low-cristobalite SiO2(101) carrying 4.9 single (Q³) SiOH groups per 100 Å², reaction O-SnMe3* + H2O → O-SnMe2(OH)* + CH4 (co-reactant's ligand exchange; following O-H* + SnMe4 → O-SnMe3* + CH4; the grafted Sn is bonded to one O of the surface), in-plane supercell area of 1.63 nm² by rev-vdW-DF2//r²SCAN+rVV10 (remark: not checked against measurements) → adsorption energy before reaction (negative if bound) -0.71 eV, reaction energy (from the separated reactants to the separated products) -0.84 eV, reaction energy (from the separated reactants to the adsorbed products, before desorption) -0.93 eV, desorption energy of the gaseous product 0.09 eV
β-N4Si3 (space group P63/m), Bi_Si center, charge 0, spin 1/2, about Cs symmetry, nucleus: N with 2 Si at 1.67 to 1.69 Å and 1 Bi at 2.11 Å, with the most spin, mean of 2 alike by DD-PBE0 on HSE06 geometries (remark: this charge is never the stable one) → isotropic ¹⁴N hyperfine coupling a 57.8 MHz, axial ¹⁴N hyperfine coupling b (A∥ = a + 2b) 12.2 MHz, quadrupole coupling eQVzz/h of ¹⁴N -2.36 MHz, net spin on the atom (in its Voronoi cell) 0.223 electrons
single Pd_Si substitutional defect in the first atomic layer of C54-TiSi2(131) with mixed Si/Ti termination, lattice constants ordered a < b < c by rev-vdW-DF2 (remark: this method missed its lab check on pure metals) → substitution energy (Pd taken from solid Pd, Si returned to solid Si) 0.33 eV, segregation energy (from the like site 4.6 Å deep, negative if this site is favored) -0.80 eV
gas-phase dissociative ionization e⁻ + SeH(SMe) → SeH + SMe⁺ (rearranged) + 2 e⁻ by r²SCAN-D4//ωB97X-D3(BJ) (remark: not checked against measurements) → thermochemical threshold energy at 0 K 10.30 eV
the aqueous equilibrium [Ni(H2O)6]²⁺ + C6H18N4 ⇌ [Ni(C6H18N4)(H2O)2]²⁺ + 4 H2O, ligand, in any protonation state: triethylenetetramine by PBE0-D3(BJ)/SMD//B3LYP-D4 with 12 explicit outer waters (remark: the same calculation in ωB97M-V/SMD missed its lab check; the method's mean absolute error on like measurements is 3.3 log units) → log10 of the binding constant at 25 °C 23.1
gaseous PtF(acac), name: (acetylacetonato)fluoroplatinum by G0W0@ωB97X-D3(BJ)//ωB97X-D3(BJ) (remark: not checked against measurements) → binding energy of occupied level 13 (counted from the highest, with levels of like energy grouped) 14.5 eV, binding energy of occupied level 14 (counted from the highest, with levels of like energy grouped) 14.9 eV, binding energy of occupied level 15 (counted from the highest, with levels of like energy grouped) 15.0 eV, binding energy of occupied level 16 (counted from the highest, with levels of like energy grouped) 15.4 eV, binding energy of occupied level 17 (counted from the highest, with levels of like energy grouped) 15.6 eV, binding energy of occupied level 18 (counted from the highest, with levels of like energy grouped) 16.0 eV
reaction Ru(EtCp)2* + O* → Ru(EtCp)* + cyclo[C(CH2CH3)CHCH(O)CHCH]* on Ru(10-11) by RPBE//rev-vdW-DF2 (remark: this method puts whole depositions too far uphill) → reaction energy (each species adsorbed separately) -1.13 eV
Ta-O bond breaking by HF2⁻(aq) in Ta2O5 modeled as a TaO(OH)2-OTaO(OH)2 cluster, explicit solvation by 2 further H2O, 1 mol dm⁻³ etchant, mechanism in which the metal first coordinates the new ligand by LC-ωPBE-D3(BJ)/SMD//B3LYP-D4 (remark: this method missed its lab check; in ωB97M-V/SMD it lies below a neighboring minimum, so is no barrier from that side; includes the metal's uptake of water; the metal may hold too few waters; forms with a further bridge, which can be much lower, were left out) → Gibbs energy of the first transition state relative to the separated reactants (Ta-F forms and H transfer, 25 °C) -40.1 kJ/mol
the reaction Ni(CH2CHCH2)(Cp)* → Ni(CH2CCH2)(Cp)* + H* on Ni-terminated δ-Ni2Si(100) (axes b < a < c) precovered with 7.6 H per nm², 1.05 nm² cell by harmonic transition-state theory on r²SCAN+rVV10//rev-vdW-DF2 (remark: the same calculation in rev-vdW-DF2 missed its lab check on clean surfaces' barriers; the surface itself rearranges; the layer rearranges into a higher form than its reference, and a lower one may exist; only an estimate, as no saddle converged; may be too fast, as any rise to the separated fragments isn't counted) → log10 of the reaction probability per collision from the gas (300 °C, if the layer doesn't block it) 0.0
amorphous In-Ga oxide (In:Ga = 1:5), Ga atom (bonded to 4 O; 3.42 Å from the defect) at interstitial H (charge -1; as a hydroxyl; nearest metals Ga at 2.4 Å, In at 2.6 Å, Ga at 2.6 Å, Ga at 2.9 Å and In at 3.2 Å) by r2SCAN (remark: not checked against measurements; a learned potential made the glass; metals trap two of the electrons, and in HSE06 such forms are almost never as stable as charge +1; includes a lasting rearrangement of the glass; without the cell's charged background, about 0.2 eV higher per unit of positive charge; with the core hole its sign may differ) → initial-state Ga 1s binding-energy shift (relative to its element's mean in the defect-free film) -0.23 eV, initial-state Ga 1s binding-energy shift (relative to the same atom without the defect) 0.05 eV
B3-type AlN with cation-site occupancies of 12.5% Mg and 12.5% Zr, zero pressure, one Al36Mg6Zr6N48 SQS by HSE06 on r²SCAN+rVV10 geometries (remark: not checked against measurements) → highest filled level relative to the wurtzite phase's (aligned at the anions) -0.27 eV, lowest empty level relative to the wurtzite phase's (aligned at the anions) -0.55 eV
P42/nmc-phase Hf0.5Zr0.5O2 (tetragonal), epitaxial constraint: polar phase (011), biaxial strain -2%, orientation of lowest energy for this phase, 1 SQS, Hf16Zr16O64 by HSE06 on r²SCAN+rVV10 geometries (remark: not checked against measurements) → highest filled level relative to the polar Pca21 film's (aligned at the anions) -0.15 eV, lowest empty level relative to the polar Pca21 film's (aligned at the anions) 0.02 eV